{"formula": "ordered CdS0.5Se0.5", "sg": "P4/mmm", "xc": "PBEsol", "remark": "doubtful", "density of states within about 0.2 eV of the Fermi level [states/eV per atom]": 0.127}